orthorhombic ordered Hf0.5Zr0.5O2 (Cmmm), substitutional Au on the Zr site (AuZr) by hybrid DFT (HSE06) -> emission FWHM at 300 K for hole capture in charge state -2 0.76 eV
4H-SiC (P63mc), Mo on Si's site, on the 2a site with 4 C neighbours at a mean 1.88 Å by hybrid DFT (HSE06) -> free-to-bound emission linewidth at 300 K (electron capture in charge state +1) 0.44 eV
rhombohedral BTO, substitutional F on the O site (FO) by DD-RSH-CAM (remark: this method missed its lab check on levels) -> emission FWHM at 300 K for hole capture in charge state 0 0.83 eV
m-hafnia, Fe interstitial (Fe_i) by DD-RSH-CAM (remark: a lower state may be missing; this method missed its lab check on levels) -> emission FWHM at 300 K for hole capture in charge state +1 0.63 eV
rhombohedral yttrium oxyfluoride (R-3m), Cu interstitial (Cu_i) by hybrid DFT (HSE06) (remark: a lower state may be missing; this method missed its lab check on levels) -> free-to-bound emission linewidth at 300 K (electron capture in charge state +2) 0.71 eV
monoclinic ordered In0.125Al0.875N (Cm), substitutional Cr on the Al site (CrAl), chemically ordered alloy, 4b site, 4 N neighbors, mean bond length 1.89 Å by DD-RSH-CAM (remark: this method missed its lab check on levels) -> free-to-bound emission linewidth at 300 K (electron capture in charge state +1) 0.75 eV
wurtzite GaN (P63mc), Pd on Ga's site by DD-RSH-CAM -> emission FWHM at 300 K for hole capture in charge state -1 0.47 eV
ScAl7N8 (Cm), Ba on Sc's site, an ordered alloy by DD-RSH-CAM (remark: this method missed its lab check on levels) -> free-to-bound emission linewidth at 300 K (electron capture in charge state 0) 0.63 eV
monoclinic ordered Ga0.125Al0.875N (Cm), substitutional As on the N site (AsN), chemically ordered alloy, host site 2a with 3 Al/1 Ga coordination, d_avg = 1.91 Å by DD-RSH-CAM -> free-to-bound emission linewidth at 300 K (electron capture in charge state +1) 0.54 eV
wurtzite cadmium sulphide (P63mc), substitutional W on the Cd site (WCd) by hybrid DFT (HSE06) -> emission FWHM at 300 K for hole capture in charge state +1 0.40 eV
2H-molybdenum diselenide, substitutional Cl on the Se site (ClSe) by DD-RSH-CAM (remark: not converged with the cell's size; this method missed its lab check on levels) -> emission FWHM at 300 K for hole capture in charge state 0 0.22 eV
cubic BAs (F-43m), F on As's site by hybrid DFT (HSE06) -> free-to-bound emission linewidth at 300 K (electron capture in charge state +1) 0.22 eV